DFT results

According to RPBE on r2SCAN geometries, Feᵢ diffusion in NbN [No. 187] (remark: not checked against measurements) has a migration barrier (in all three dimensions) of 2.86 eV and a solution energy at the highest saddle (against bulk Fe) of 9.09 eV. At the optB86b-vdW on r2SCAN geometries level, vacancy-mediated migration of iron in TaN [No. 187] (replacing tantalum, with a tantalum-site vacancy as its partner) (remark: not checked against measurements; activation energies built on it missed their lab check) shows a migration barrier (within the (001) plane) of 3.08 eV, a upper bound on the migration barrier (in all three dimensions) of 4.21 eV and a top of the highest hop in which the guest moves (above the lowest guest-vacancy pair) of 1.86 eV. According to optB86b-vdW on r2SCAN geometries, Pd migration by the vacancy mechanism in OsAl [Pm-3m] (on Al's site, paired with a vacancy of Al) (remark: not checked against measurements; a lower, disordered structure isn't counted; an upper bound; activation energies built on it missed their lab check) has a migration barrier (in all three dimensions) of 3.87 eV and a top of the highest hop in which the guest moves (above the lowest guest-vacancy pair) of 1.15 eV. According to PBEsol on r2SCAN geometries, Pt migration by the vacancy mechanism in Hf [P63/mmc] (on Hf's site, paired with a vacancy of Hf) (remark: not checked against measurements) has a migration barrier (within the (001) plane) of 0.87 eV, a upper bound on the migration barrier (in all three dimensions) of 0.92 eV, a top of the highest hop in which the guest moves (above the lowest guest-vacancy pair) of 0.87 eV and a solute-vacancy binding energy (positive if they attract) of 0.09 eV. At the DFT (PBEsol) level, V_Be-mediated In_Be diffusion in bromellite (BeO) (path: the lowest for long-range travel within one plane, charge -1) (remark: not checked against measurements) shows a migration barrier of 2.04 eV. According to RPBE on r2SCAN geometries, vacancy-mediated migration of iridium in V₂N [No. 162] (replacing vanadium, with a vanadium-site vacancy as its partner) (remark: not checked against measurements; activation energies built on it missed their lab check) has a migration barrier (within the (001) plane) of 2.54 eV, a upper bound on the migration barrier (in all three dimensions) of 3.19 eV and a top of the highest hop in which the guest moves (above the lowest guest-vacancy pair) of 1.93 eV. At the DFT (r2SCAN) level, vacancy-mediated migration of rhodium in NbC [No. 225] (replacing carbon, with a carbon-site vacancy as its partner) (remark: not checked against measurements; activation energies built on it missed their lab check) shows a migration barrier (in all three dimensions) of 2.78 eV and a top of the highest hop in which the guest moves (above the lowest guest-vacancy pair) of 1.79 eV. According to PBEsol on r2SCAN geometries, Auᵢ diffusion in V₂AlC [No. 194] (remark: not checked against measurements) has a migration barrier (within the (001) plane) of 0.30 eV, a upper bound on the migration barrier (in all three dimensions) of 8.44 eV and a solution energy at the highest saddle (against bulk Au) of 3.25 eV. At the DFT (r2SCAN) level, diffusion of the Ti self-interstitial in bulk rock-salt TiN (remark: not checked against measurements) shows a migration barrier of 0.16 eV. At the optB86b-vdW on r2SCAN geometries level, vacancy-mediated migration of iridium in Os [No. 194] (replacing osmium, with an osmium-site vacancy as its partner) (remark: not checked against measurements) shows a migration barrier (within the (001) plane) of 3.11 eV, a upper bound on the migration barrier (in all three dimensions) of 3.27 eV, a top of the highest hop in which the guest moves (above the lowest guest-vacancy pair) of 2.89 eV and a solute-vacancy binding energy (positive if they attract) of 0.18 eV. According to DFT (r2SCAN), diffusion of the pair of substitutional Cl and a vacancy on Si sites along the (114)[1-10] symmetric tilt grain boundary in C11b MoSi2 (remark: not checked against measurements) has a migration barrier (along [1-10]) of 2.70 eV, a migration barrier (along [22-1]) of 4.06 eV, a migration barrier in the easiest direction minus the bulk's of 1.18 eV and a migration barrier in the easiest direction minus the bulk's, plus the segregation energy of -2.04 eV. According to optB86b-vdW on r2SCAN geometries, vacancy-mediated migration of antimony in Ti₂CN [No. 141] (ordered-alloy cell, substitutional defect at Ti as a complex with a Ti monovacancy) (remark: not checked against measurements; activation energies built on it missed their lab check) has a migration barrier (in all three dimensions) of 4.41 eV and a top of the highest hop in which the guest moves (above the lowest guest-vacancy pair) of 2.61 eV. According to PBEsol on r2SCAN geometries, vacancy-mediated migration of indium in MoC [No. 187] (replacing carbon, with a carbon-site vacancy as its partner) (remark: not checked against measurements; an upper bound; activation energies built on it missed their lab check) has a migration barrier (within the (001) plane) of 2.57 eV, a upper bound on the migration barrier (in all three dimensions) of 4.61 eV and a top of the highest hop in which the guest moves (above the lowest guest-vacancy pair) of 2.06 eV. At the DFT (r2SCAN) level, diffusion of the Si self-interstitial along the coincidence interface of B20 CoSi(001) with N-terminated TiN(111) (6:15 coincidence cell, rotation angle 0°, TiN strained by 1.5% and -2.4%) (remark: this method missed its lab check; an idealized interface; the defect's lowest form includes an antisite, and might come apart; a path might leave an antisite behind; the host has moments that may be an artifact; not relaxed in its magnetic state; r2SCAN probably overstates its magnetism; the interface was relaxed in a higher electronic state) shows a migration barrier (along [010]) of 2.35 eV, a migration barrier in the easiest direction minus the bulk's of 0.74 eV and a migration barrier in the easiest direction minus the bulk's, plus the segregation energy of -5.24 eV. At the DFT (r2SCAN) level, vacancy-mediated migration of silver in NiSi₂ [No. 225] (replacing silicon, with a silicon-site vacancy as its partner) (remark: not checked against measurements; an upper bound; activation energies built on it missed their lab check) shows a migration barrier (in all three dimensions) of 1.32 eV and a top of the highest hop in which the guest moves (above the lowest guest-vacancy pair) of 1.15 eV. At the optB86b-vdW on r2SCAN geometries level, vacancy-mediated migration of tantalum in Ni₂Al₃ [No. 164] (replacing aluminum, with an aluminum-site vacancy as its partner) (remark: not checked against measurements; activation energies built on it missed their lab check) shows a migration barrier (within the (001) plane) of 0.86 eV, a upper bound on the migration barrier (in all three dimensions) of 1.00 eV and a top of the highest hop in which the guest moves (above the lowest guest-vacancy pair) of 0.86 eV.